TiN in No. 225, periodically ordered alloy containing 1 Mo_Ti per 8 Ti lattice sites, neutral Ti7MoN8 cell of symmetry Fm-3m, in tension along [100], other stresses relaxed / GGA-PBEsol / Cauchy stress at 15% tensile strain: 35.3 GPa / Cauchy stress at 17.5% tensile strain: 34.4 GPa
rutile SnO2 in No. 136, substitutional Pd on the Sn site (Pd_Sn), charge -1, spin 1/2, about C2h symmetry, nucleus: Sn with 6 O at 2.05 to 2.09 Å, 3.68 Å from the atom with the most spin, mean of 2 alike / r2SCAN on HSE06 geometries / local spin population from Voronoi analysis: 0.001 electrons
gas-phase dissociative ionization e⁻ + MgCp(NHtBu) → MgCp⁺ + NHtBu + 2 e⁻ / B2GP-PLYP-D3(BJ)//ωB97X-D3(BJ) (remark: not checked against measurements) / thermochemical onset at 0 K: 9.89 eV
Rh in No. 225, randomly distributed substitutional F on Rh sites, concentration of 2.9 per 100 host sites, no thermal vibrations, isotropic average / LDA + Kubo-Greenwood on PBEsol geometries (remark: many defects may have changed form on relaxing) / residual resistivity ρ0: 10.8 μΩ cm / residual resistivity per unit defect concentration: 3.7 μΩ cm per % of sites